Simulation summary

the gas-phase reaction WI3 → WI2 + I | CCSD(T)//PBE0-D3(BJ) (remark: not checked against measurements) | ΔrH(298 K): 293.2 kJ mol⁻¹